1. w-AlN, substitutional Ru on the Al site (Ru(Al)), charge +2, spin 1/2, about Cs symmetry, nucleus: N with 1 Ru at 1.86 Å and 3 Al at 1.96 to 2.01 Å, 1.86 Å from the atom with the most spin: r2SCAN on HSE06 geometries (remark: in a test radical the isotropic part was over 25% off the all-electron value) isotropic ¹⁴N hfcc 4.29 MHz, ¹⁴N anisotropic hyperfine constant b (A∥ = a + 2b) 5.70 MHz
2. zincblende BN, substitutional vanadium on the B site, charge 0, spin 1, about Td symmetry, nucleus: N with 4 B at 1.54 to 1.57 Å, 3.98 Å from the atom with the most spin, mean of 12 alike: DD-PBE0 on HSE06 geometries isotropic ¹⁴N hfcc 0.33 MHz, ¹⁴N anisotropic hyperfine constant b (A∥ = a + 2b) 0.10 MHz, ¹⁴N quadrupole coupling constant e²qQ/h -0.37 MHz, Voronoi atomic spin population ρ 0.001 electrons